Calculated properties

- La<sub>4</sub>SI<sub>5</sub> (#12): r2SCAN+rVV10 normalized first moment of the occupied I 5p projected density of states about E<sub>F</sub> -4.67 eV
- Sn<sub>4</sub>Se<sub>3</sub>S<sub>2</sub> (#12): r2SCAN+rVV10 normalized first moment of the occupied S 3p projected density of states about E<sub>F</sub> -3.37 eV
- AuGaTe<sub>4</sub> (#12): r2SCAN+rVV10 normalized first moment of the occupied Te 5s projected density of states about E<sub>F</sub> -11.42 eV, Te 5p PDOS per atom integrated over occupied states 4.1, normalized first moment of the occupied Te 5p projected density of states about E<sub>F</sub> -3.20 eV
- La<sub>3</sub>BiTe<sub>2</sub> (#164): r2SCAN+rVV10 normalized first moment of the occupied Bi 6p projected density of states about E<sub>F</sub> -2.35 eV, Te 5s PDOS per atom integrated over occupied states 1.6, normalized first moment of the occupied Te 5s projected density of states about E<sub>F</sub> -12.23 eV, Te 5p PDOS per atom integrated over occupied states 4.4, normalized first moment of the occupied Te 5p projected density of states about E<sub>F</sub> -4.01 eV